Sr5Bi2O2 (space group P4/mmm) by SCAN => cell volume per atom 29 Å^3/atom
RuBiSb (space group P21/c) by r²SCAN => cell volume per atom 23 Å^3/atom
Ti3Au3Zn3AlGa2 (space group P-1) by PET-OMAD-S (machine-learned potential) => cell volume per atom 15 Å^3/atom
Hf2MoIn (space group P4/mmm) by PBEsol => cell volume per atom 19 Å^3/atom
TiCuAl (space group P-6m2) by r2SCAN+rVV10 => cell volume per atom 15 Å^3/atom
gamma′-Ni3Al (space group Pm-3m) by PET-OMat-S (machine-learned potential) => cell volume per atom 11 Å^3/atom
Pb4SnS4Se (space group I4mm) by HSE06 => cell volume per atom 27 Å^3/atom
Rb2Li4Br5Cl (space group C2) by r²SCAN => cell volume per atom 27 Å^3/atom